{"formula": "SF4/Ge(100)-p(2×2), clean surface with buckled dimers", "case": "molecular adsorbate, areal density 0.78 nm⁻²", "xc": "r²SCAN+rVV10", "remark": "this method missed its lab check; at best metastable, as a reacted form is lower in r2SCAN+rVV10", "ΔE_ads (negative means binding) [eV]": -0.55}
{"formula": "O3 adsorbed on Ru(0001) precovered with 2.5 acac per nm²", "case": "1.59 nm² cell, acac: acetylacetonate", "xc": "rev-vdW-DF2", "remark": "this method missed its lab check on clean surfaces; includes a transfer of charge that depends on the cell, and is probably overstated; an adsorbed state may be short-lived; only a state on top of the layer, and a chemisorbed one may have been missed; it may split as it lands", "binding energy to the surface (negative if bound) [eV]": -1.18}
{"formula": "H2S adsorbed on unpassivated 4H-SiC(11-20)", "case": "molecular adsorbate, areal density 0.93 nm⁻²", "xc": "r²SCAN+rVV10", "remark": "this method missed its lab check; at best metastable, as a reacted form is lower in r2SCAN+rVV10", "ΔE_ads (negative means binding) [eV]": -1.18}
{"formula": "Sn(NMe2)4 adsorbed on hydroxylated bixbyite Y2O3(111), with 3.1 bridging OH per nm²", "case": "molecular adsorbate, areal density 0.52 nm⁻²", "xc": "ωB97M-V//r²SCAN+rVV10", "remark": "not checked against measurements", "ΔE_ads (negative means binding) [eV]": -2.30}
{"formula": "hexafluoroacetylacetone (enol) adsorbed on fluorinated α-Al2O3(0001), with 15.3 bridging F per nm²", "case": "molecular adsorbate, areal density 0.73 nm⁻²", "xc": "r²SCAN+rVV10", "remark": "not checked against measurements", "ΔE_ads (negative means binding) [eV]": -0.57}
{"formula": "C2H6 on an otherwise clean Ni(111) surface", "case": "molecular adsorbate, areal density 1.20 nm⁻²", "xc": "rev-vdW-DF2", "remark": "the same calculation in r2SCAN+rVV10 missed its lab check", "ΔE_ads (negative means binding) [eV]": -0.24}
{"formula": "SiHI3 adsorbed on Si-terminated ZrSi2(021) (axes c < a < b)", "xc": "RPBE//rev-vdW-DF2", "remark": "the same calculation in rev-vdW-DF2 missed its lab check; some starts fell apart, so it may be short-lived", "binding energy to the surface (negative if bound) [eV]": 0.67, "reaction energy to form it from the gases HI, SiH4 and H2 [eV]": -1.14}
{"formula": "MeOH adsorbed on amorphous SiO2 with 4.1 F per nm²", "case": "molecular adsorbate, areal density 0.69 nm⁻²", "xc": "RPBE-D3//r²SCAN+rVV10", "remark": "not checked against measurements; one small patch, and a learned potential made the glass; the surface is metastable, as it has a lower form", "ΔE_ads (negative means binding) [eV]": -0.29}
{"formula": "HN(CH3)2 adsorbed on Al-terminated θ-CuAl2(001)", "xc": "r²SCAN+rVV10//rev-vdW-DF2", "remark": "the same calculation in rev-vdW-DF2 missed its lab check", "binding energy to the surface (negative if bound) [eV]": -1.32, "reaction energy to form it from the gases CH4, NH3 and H2 [eV]": 0.79}
{"formula": "3-hexyne adsorbed on bare TiN(100)", "case": "molecular adsorbate, areal density 0.86 nm⁻²", "xc": "vdW-DF2", "remark": "the same calculation in r2SCAN+rVV10 missed its lab check; a bond of the surface opens", "ΔE_ads (negative means binding) [eV]": -0.64}
{"formula": "N2 adsorbed on Mo(110) with a precoverage of 12.5 NH nm⁻²", "case": "surface cell area 1.12 nm²", "xc": "RPBE//rev-vdW-DF2", "remark": "the same calculation in rev-vdW-DF2 missed its lab check on clean surfaces", "binding energy to the surface (negative if bound) [eV]": 0.01, "adsorption energy penalty vs. the clean surface (positive = weaker binding) [eV]": 0.78}
{"formula": "(3-aminopropyl)triethoxysilane adsorbed on hydroxylated monoclinic ZrO2(-111), with 4.5 bridging OH per nm²", "case": "molecular adsorbate, areal density 0.75 nm⁻²", "xc": "r²SCAN+rVV10", "remark": "not checked against measurements; a bond of the surface opens", "ΔE_ads (negative means binding) [eV]": -2.17}